LAK predicts that tetragonal As₂In₃P (I4̄m2) has a volume of 28.9 Å³/atom.
r2SCAN+D3(BJ) predicts that Al2Se5 (C2/m) has a shortest distance from Al to its first shell of neighbours of 2.334 Å and a longest distance from Al to its first shell of neighbours of 2.444 Å.